Within DFT (r2SCAN), Mo_i in amorphous Ge₂As₃Se₅ (q = +3, midgap Fermi level, mean over the most stable site in each supercell) (remark: not checked against measurements; a learned potential made the glass; the guest binds to a flaw of the glass in some cells) is found to have a heat of solution relative to bulk Mo of 1.85 eV and an insertion energy relative to an isolated Mo atom of -3.76 eV.
an intermediate of the gas-phase abstraction Ta(CH3)3Cl2 + SiCl3 → Ta(CH3)3Cl + SiCl4 (doublet, with both the old and the new bonds, off the path) was studied in ωB97M-V//ωB97X-D3(BJ) (remark: not checked against measurements; strong spin-orbit coupling is left out), where its enthalpy relative to the separated reactants at 298 K equals -19.4 kJ/mol.